[PET-OMAD-S (machine-learned potential)] CaIrRh3Sr in R3m: energy of mixing from Ca2IrRh3 and Sr2IrRh3 in the R-3m structure = 8.946 meV/atom